1. clean (110) face of SnO2 in the rutile structure, F atom (bonded to Sn of the surface) of reacted MoF6 (split into F5Mo (on O and Sn) and F (on Sn)), adsorbed at a surface density of 0.78 × 10¹⁴ per cm²: PBEsol ΔSCF on r2SCAN+rVV10 geometries (remark: its lab check passed, but had no case like this; other products may be lower) F 1s core-level binding energy (CLBE, from the surface's pre-adsorption vacuum level, aligned to one measured peak) 689.58 eV
2. a-Al2O3-coated a-InGaZn4O7, added F atom (bonded to 1 Al at 1.84 Å; 2.1 Å into the amorphous Al2O3 from the interface) at an O vacancy with added F (charge +1; 2.1 Å into the amorphous Al2O3 from the interface) in a stack: PBEsol ΔSCF on HSE06 geometries (remark: atoms' shifts narrowly missed their lab check; one small model of the interface) core-level F 1s binding energy (on a scale that puts the mean O 1s line of the amorphous Al2O3 at 531 eV, calibrated to one measured line of each element) 685.70 eV
3. bare monoclinic HfO2(001), F atom (bonded to N, and to Hf of the surface) of intact adsorbed NF3, coverage 0.95 per nm²: r2SCAN ΔSCF on r2SCAN+rVV10 geometries (remark: its lab check passed, but had no case like this; the surface is metastable, as it has a lower form; at best metastable, as a reacted form is lower; less sure, as electrons probably drifted into a level that the hole pulls down) F 1s core-level binding energy (CLBE, from the surface's pre-adsorption vacuum level, aligned to one measured peak) 693.01 eV
4. bare (110) face of InP, F atom (in F5W; bonded to W; F-W 1.90 Å; one of 4 alike) of the adsorbed product of the step WF6 → WF5* + F*, adsorbed at a surface density of 0.68 × 10¹⁴ per cm²: HSE06 ΔSCF on r2SCAN+rVV10 geometries (remark: its lab check passed, but had no case like this; the product may have lower forms; less sure, as electrons probably drifted into a level that the hole pulls down) F 1s core-level binding energy (CLBE, from the surface's pre-adsorption vacuum level, aligned to one measured peak) 690.26 eV
5. Si(100)-(2×1):F with F–Si–Si–F dimers, surface F atom (bonded to Si, and to Ta of the adsorbate; 0.1 Å above the adsorbate-free surface's top heavy atom) beside intact adsorbed TaCl5, adsorbed at a surface density of 0.85 × 10¹⁴ per cm²: HSE06 ΔSCF on r2SCAN+rVV10 geometries (remark: its lab check passed, but had no case like this) F 1s core-level binding energy (CLBE, from the surface's pre-adsorption vacuum level, aligned to one measured peak) 692.64 eV
6. bixbyite In2O3 exposing an adsorbate-free (111) plane, F atom (bonded to 3 In of the surface) of reacted F2 (split into 2 × F (on In)), adsorbed at a surface density of 0.56 × 10¹⁴ per cm²: PBEsol ΔSCF on r2SCAN+rVV10 geometries (remark: its lab check passed, but had no case like this; other products may be lower) F 1s core-level binding energy (CLBE, from the surface's pre-adsorption vacuum level, aligned to one measured peak) 690.39 eV
7. (2×2)-O_hcp/Ru(0001) at θ_O = 0.25, F atom (bonded to C) of intact adsorbed CF2, adsorbed at a surface density of 0.99 × 10¹⁴ per cm²: PBEsol ΔSCF on r2SCAN+rVV10 geometries (remark: its lab check passed, but had no case like this; at best metastable, as a reacted form is lower) F 1s core-level binding energy relative to E_F (calibrated against one experimental peak) 685.91 eV
8. bare (100)-oriented germanium surface with asymmetric dimers in a primitive (2×2) pattern, F atom (bonded to C; one of 6 alike) of intact adsorbed hexafluoroacetylacetone (enol), adsorbed at a surface density of 0.78 × 10¹⁴ per cm²: PBEsol ΔSCF on r2SCAN+rVV10 geometries (remark: its lab check passed, but had no case like this) F 1s core-level binding energy (CLBE, from the surface's pre-adsorption vacuum level, aligned to one measured peak) 692.19 eV
9. amorphous SiO2 with an orthorhombic Hf0.5Zr0.5O2(100) overlayer, added F atom (bonded to 1 Zr at 2.08 Å and 1 Hf at 2.09 Å with an angle of 113°; 0.3 Å into the orthorhombic Hf0.5Zr0.5O2 from the interface) at an O vacancy with added 2 F (charge +2; 0.3 Å into the orthorhombic Hf0.5Zr0.5O2 from the interface) in a stack: r2SCAN ΔSCF on HSE06 geometries (remark: atoms' shifts narrowly missed their lab check; one small model of the interface; the alloy is an ordered stand-in; the defect has rebonded away from its first site) core-level F 1s binding energy (from the valence band maximum of orthorhombic Hf0.5Zr0.5O2, calibrated to one measured line) 683.70 eV
10. bare NiSi(010), in the setting Pnma, whose b is the shortest axis, F atom (bonded to C; one of 3 alike) of intact adsorbed CF3, coverage 0.89 per nm²: RPBE ΔSCF on r2SCAN+rVV10 geometries (remark: its lab check passed, but had no case like this; the thin slab distorts; the surface is metastable, as it has a lower form; at best metastable, as a reacted form is lower) F 1s core-level binding energy relative to E_F (calibrated against one experimental peak) 686.61 eV
11. uncovered (110) face of molybdenum, F atom (in C2H6FSi; bonded to Si, and to Mo of the surface) of reacted SiMe3F (split into C2H6FSi (on Mo) and CH3 (on Mo)), adsorbed at a surface density of 0.89 × 10¹⁴ per cm²: RPBE ΔSCF on r2SCAN+rVV10 geometries (remark: its lab check passed, but had no case like this; other products may be lower) F 1s core-level binding energy relative to E_F (calibrated against one experimental peak) 685.44 eV
12. uncovered (111) face of copper, F atom (bonded to Si; one of 2 alike) of intact adsorbed SiF2, adsorbed at a surface density of 1.14 × 10¹⁴ per cm²: PBEsol ΔSCF on r2SCAN+rVV10 geometries (remark: its lab check passed, but had no case like this) F 1s core-level binding energy relative to E_F (calibrated against one experimental peak) 685.51 eV